formula & symmetry & system & method & work function [eV] \\
\hline
Hf$_2$Ni$_2$Sn(100) slab & P4$_2$/mnm & 14.0 Å film & PBEsol & 3.90 \\